With PBEsol, we obtain for Cd5OTe4 in No. 119 a c13 of 40.79 GPa, a c33 of 52.31 GPa, a c44 of 10.68 GPa, a Poisson's ratio (Hill) of 0.389, a polycrystalline P-wave velocity of 3.224 km/s and an isotropic aggregate VS of 1.374 km/s.
With PBEsol, we obtain for Cd2Pb3SnS6 in No. 156 a c13 of 52.25 GPa, a c33 of 97.69 GPa, a c44 of 38.65 GPa, a Poisson's ratio (Hill) of 0.310, a polycrystalline P-wave velocity of 3.932 km/s and an isotropic aggregate VS of 2.064 km/s.
Calculations on FeSb2O6 in P-31m with PBEsol yield a c13 of 88.66 GPa, a c33 of 161.1 GPa, a c44 of 52.49 GPa, a highest spin magnetic moment among all atomic sites of 3.663 μB, a Poisson's ratio (Hill) of 0.318 and a polycrystalline P-wave velocity of 6.012 km/s.
Calculations on Fe6AlGe2 in No. 189 with PBEsol yield a c13 of 138.9 GPa, a c33 of 210.7 GPa, a c44 of 32.99 GPa, a highest spin magnetic moment among all atomic sites of 2.169 μB, a Poisson's ratio (Hill) of 0.385 and a polycrystalline P-wave velocity of 5.366 km/s.
Calculations on MgY2 in I4/mmm with PBEsol yield a c13 of 36.92 GPa, a c33 of 50.69 GPa, a c44 of 41.01 GPa, a Poisson's ratio (Hill) of 0.260, a polycrystalline P-wave velocity of 4.358 km/s and an isotropic aggregate VS of 2.481 km/s.
Calculations on ordered YGa0.5Al0.5 in No. 123 with PBEsol yield a c13 of 61.01 GPa, a c33 of 88.57 GPa, a c44 of 62.86 GPa, a Poisson's ratio (Hill) of 0.285, a polycrystalline P-wave velocity of 4.795 km/s and an isotropic aggregate VS of 2.630 km/s.
Calculations on Nb2Co4Al3 in No. 164 with PBEsol yield a c13 of 108.3 GPa, a c33 of 329.8 GPa, a c44 of 33.54 GPa, a highest spin magnetic moment among all atomic sites of 0.944 μB, a Poisson's ratio (Hill) of 0.371 and a polycrystalline P-wave velocity of 5.975 km/s.
With PBEsol, we obtain for Rb2GeSe2O8 in No. 166 a c13 of 25.70 GPa, a c33 of 81.72 GPa, a c44 of 18.17 GPa, a Poisson's ratio (Hill) of 0.289, a polycrystalline P-wave velocity of 4.074 km/s and an isotropic aggregate VS of 2.221 km/s.
Calculations on MoCo7 in P-6m2 with PBEsol yield a c13 of 149.7 GPa, a c33 of 498.9 GPa, a c44 of 115.2 GPa, a highest spin magnetic moment among all atomic sites of 1.595 μB, a Poisson's ratio (Hill) of 0.288 and a polycrystalline P-wave velocity of 6.627 km/s.
With r²SCAN, we obtain for BaLiBi in No. 194 a c13 of 17.09 GPa, a c33 of 43.43 GPa, a c44 of 24.75 GPa, a Poisson's ratio (Hill) of 0.184, a polycrystalline P-wave velocity of 3.223 km/s and an isotropic aggregate VS of 2.007 km/s.
Calculations on GaBN2 in No. 187 with BEEF-vdW (remark: doubtful: it relaxed to a cell whose proportions differ from the given one's by over 8%) yield a c13 of -0.04 GPa, a c33 of 12.02 GPa, a c44 of 0.31 GPa and a Poisson's ratio (Hill) of 0.404.
Calculations on B2AsN in No. 115 with r²SCAN yield a c13 of 108.3 GPa, a c33 of 441.1 GPa, a c44 of 157.4 GPa, a Poisson's ratio (Hill) of 0.188, a Vickers hardness (empirical model) of 25.68 GPa and a polycrystalline P-wave velocity of 9.551 km/s.
Calculations on K2BaTa2O7 in I4/mmm with LDA yield a c13 of 56.02 GPa, a c33 of 165.9 GPa, a c44 of 34.09 GPa, a Poisson's ratio (Hill) of 0.280, a polycrystalline P-wave velocity of 5.550 km/s and an isotropic aggregate VS of 3.070 km/s.
With PBEsol, we obtain for CoPt6In in P4/mmm (remark: not the ground state) a c13 of 204.0 GPa, a c33 of 312.3 GPa, a c44 of 88.12 GPa, a highest spin magnetic moment among all atomic sites of 2.070 μB, a magnetocrystalline anisotropy per atom (positive favours an easy axis over an easy plane) of 0.029 meV/atom and a magnetocrystalline anisotropy energy per unit volume (positive values favor an easy axis) of 0.314 MJ/m³.
With HSE12, we obtain for TaMnPd6 in No. 123 (P = 10 GPa) a c13 of 181.5 GPa, a c33 of 322.6 GPa, a c44 of 131.9 GPa, a highest spin magnetic moment among all atomic sites of 4.543 μB, a Poisson's ratio (Hill) of 0.302 and a polycrystalline P-wave velocity of 5.436 km/s.
With rVV10, we obtain for MnPt2PdCo2 in P4mm a c13 of 128.3 GPa, a c33 of 199.1 GPa, a c44 of 88.38 GPa, a highest spin magnetic moment among all atomic sites of 3.029 μB, a magnetocrystalline anisotropy per atom (positive favours an easy axis over an easy plane) of 0.410 meV/atom and a magnetocrystalline anisotropy energy per unit volume (positive values favor an easy axis) of 4.713 MJ/m³.
With PBEsol, we obtain for ZnTiN2 in No. 122 a c13 of 150.3 GPa, a c33 of 228.7 GPa, a c44 of 80.13 GPa, a Poisson's ratio (Hill) of 0.349, a polycrystalline P-wave velocity of 7.080 km/s and an isotropic aggregate VS of 3.411 km/s.
With vdW-DF2, we obtain for ZrNb2Mn in No. 123 a c13 of 119.2 GPa, a c33 of 162.6 GPa, a c44 of 51.88 GPa, a Poisson's ratio (Hill) of 0.376, a polycrystalline P-wave velocity of 5.089 km/s and an isotropic aggregate VS of 2.270 km/s.
With r²SCAN, we obtain for Ni8Ga in No. 139 a c13 of 170.3 GPa, a c33 of 286.7 GPa, a c44 of 132.8 GPa, a highest spin magnetic moment among all atomic sites of 0.609 μB, a Poisson's ratio (Hill) of 0.304 and a polycrystalline P-wave velocity of 6.022 km/s.
With r²SCAN, we obtain for Rb3ClBr2 in No. 164 a c13 of 12.00 GPa, a c33 of 20.38 GPa, a c44 of 12.05 GPa, a Poisson's ratio (Hill) of 0.285, a polycrystalline P-wave velocity of 2.803 km/s and an isotropic aggregate VS of 1.537 km/s.
Calculations on KIrS2 in No. 166 with PBEsol yield a c13 of 43.91 GPa, a c33 of 85.22 GPa, a c44 of 36.83 GPa, a Poisson's ratio (Hill) of 0.262, a polycrystalline P-wave velocity of 4.629 km/s and an isotropic aggregate VS of 2.629 km/s.
With N12, we obtain for Na2BeSnP2 in No. 156 a c13 of 11.69 GPa, a c33 of 59.21 GPa, a c44 of 6.75 GPa and a Poisson's ratio (Hill) of 0.281.
Calculations on ordered Fe3Ga0.5In0.5 in No. 123 with HSE06 (remark: doubtful: it relaxed to a cell whose proportions differ from the given one's by over 8%) yield a c13 of 108.8 GPa, a c33 of 145.1 GPa, a c44 of 92.06 GPa, a highest spin magnetic moment among all atomic sites of 3.182 μB and a Poisson's ratio (Hill) of 0.313.
With PBEsol, we obtain for BaZnS2O8 in P-3 a c13 of 29.66 GPa, a c33 of 80.70 GPa, a c44 of 30.40 GPa, a Poisson's ratio (Hill) of 0.210, a polycrystalline P-wave velocity of 4.473 km/s and an isotropic aggregate VS of 2.709 km/s.
With r²SCAN, we obtain for Cs2AgCuTe2 in P-6m2 a c13 of 11.25 GPa, a c33 of 37.46 GPa, a c44 of 12.85 GPa, a Poisson's ratio (Hill) of 0.263, a polycrystalline P-wave velocity of 3.011 km/s and an isotropic aggregate VS of 1.708 km/s.
Calculations on Pt5Mn in No. 123 with HSE06 (remark: not the ground state) yield a c13 of 207.9 GPa, a c33 of 282.7 GPa, a c44 of 83.97 GPa, a highest spin magnetic moment among all atomic sites of 4.361 μB, a Poisson's ratio (Hill) of 0.367 and a polycrystalline P-wave velocity of 4.104 km/s.
With r²SCAN, we obtain for CrRhGa in No. 156 a c13 of 83.44 GPa, a c33 of 287.8 GPa, a c44 of 64.04 GPa, a highest spin magnetic moment among all atomic sites of 3.282 μB, a Poisson's ratio (Hill) of 0.321 and a polycrystalline P-wave velocity of 5.278 km/s.
Calculations on Al3B3P4As2 in No. 156 with r²SCAN yield a c13 of 48.88 GPa, a c33 of 271.2 GPa, a c44 of 60.00 GPa, a Poisson's ratio (Hill) of 0.223, a Vickers hardness (empirical model) of 10.70 GPa and a polycrystalline P-wave velocity of 7.883 km/s.
With r²SCAN, we obtain for HfRh in No. 123 (lattice fixed to that of TaRh) a c13 of 216.4 GPa, a c33 of 363.5 GPa, a c44 of 50.39 GPa, a Poisson's ratio (Hill) of 0.410, a polycrystalline P-wave velocity of 4.696 km/s and an isotropic aggregate VS of 1.838 km/s.
With PBEsol, we obtain for AgFeRh4Al2 in No. 123 a c13 of 181.9 GPa, a c33 of 255.6 GPa, a c44 of 115.8 GPa, a highest spin magnetic moment among all atomic sites of 3.183 μB, a Poisson's ratio (Hill) of 0.334 and a polycrystalline P-wave velocity of 5.714 km/s.
Calculations on AgSc2AsSe2 in No. 119 with PBEsol yield a c13 of 52.33 GPa, a c33 of 55.16 GPa, a c44 of 7.15 GPa, a Poisson's ratio (Hill) of 0.444, a polycrystalline P-wave velocity of 3.819 km/s and an isotropic aggregate VS of 1.209 km/s.
Calculations on SrIn2 in No. 191 with r²SCAN (remark: doubtful: it relaxed to a cell whose proportions differ from the given one's by over 8%) yield a c13 of 27.55 GPa, a c33 of 18.68 GPa, a c44 of 26.82 GPa, a Poisson's ratio (Hill) of 0.236, a polycrystalline P-wave velocity of 2.964 km/s and an isotropic aggregate VS of 1.742 km/s.